Dy$_{3}$Cu$_{4}$Sn$_{4}$(001) (Immm, #71), outermost layer Dy, subsurface 2 Cu / r2SCAN meta-GGA / vacuum work function: 2.96 eV